Simulation summary

| Compound | Case | Functional | Remark | Shortest bond length Ru-Al [Å] | Longest bond length Ru-Al [Å] | Shortest bond length Ru-Ru [Å] | Longest bond length Ru-Ru [Å] | Shortest bond length Ru-C (to the adsorbate) [Å] | Longest bond length Ru-C (to the adsorbate) [Å] |
|---|---|---|---|---|---|---|---|---|---|
| pristine RuAl (110) facet | surface Ru atom (bonded to 6 Al and 4 Ru, and to 2 C of the adsorbate; 0.2 Å above the adsorbate-free surface's top heavy atom; one of 2 alike) beside intact adsorbed hexafluorobutadiene, adsorbate coverage of 1.00 per nm² | r²SCAN+rVV10 | at best metastable, as a reacted form is lower | 2.58 | 2.74 | 2.96 | 3.12 | 2.08 | 2.15 |